Computed values

Formula  Space group  System  Method  Result
TaOI$_{2}$  C2/m  -  rVV10  calculated E$_{g}$ 0.83 eV
CrMo  -  (010) film, ≈11-Å-thick layer, film plane {110} in the underlying cubic frame, outermost Cr exchanged for Ti  SOGGA  workfunction 4.78 eV